Calculated properties

At the rev-vdW-DF2//r2SCAN+rVV10 level, the reaction SiH3CH3(g) → SiH2CH3* + H* (dissociative adsorption) at two neighbouring rebonded atoms at a step's foot (bare Si and bare Si) on clean stepped Si(001)-2×1 with rebonded SB steps (4.73 nm² surface cell) (remark: not checked against measurements; other bonds change too; the steps were kept buckled, though a level form with spins is lower in some methods) shows a binding energy before reaction (negative if bound) of -0.63 eV.
According to RPBE//r2SCAN+rVV10, the reaction OH* + aniline → NHPh* + H2O (surface group's replacement) on OH-terminated amorphous SiO2 (4.1 OH/nm²) (1.45 nm² surface cell) (remark: not checked against measurements; one patch of a glass that a learned potential made) has a binding energy before reaction (negative if bound) of 0.15 eV, an overall reaction energy, from separated reactants to separated products of 0.65 eV, a ΔE_rxn from the separated reactants to the separated products, at the most favourable site found of 0.73 eV, an energy of reaction from isolated reactants to adsorbed products, before any product desorbs of 0.57 eV and a ΔE_des of the gaseous product of 0.08 eV.
According to RPBE//r2SCAN+rVV10, the etch step (*Ge)2(*GeH)Si(OH) + HF(g) → (*Ge)2(*GeH)SiF + H2O(g) (HF replacing OH) on Si0.5Ge0.5(100), with OH on each dimer's Si and H on its Ge, on alternate sides of the row (at the Si that starts bonded to O at 1.66, Ge at 2.39, Ge at 2.39 and Ge at 2.46 Å, whose 1.66 Å bond breaks, 1.22 nm² cell) (remark: not checked against measurements; one random arrangement of the alloy) has a binding energy of the reactant to the surface (negative if bound) of -0.31 eV, an energy of the separated products relative to the separated reactants of -0.46 eV, a ΔE_rxn from isolated reactants to adsorbed products (before desorption) of -0.47 eV and an E_des of the gaseous product of 0.01 eV.